DFT results

r2SCAN gives CsAg3S2 [C2/m, No. 12] a bulk modulus B0 of 36 GPa.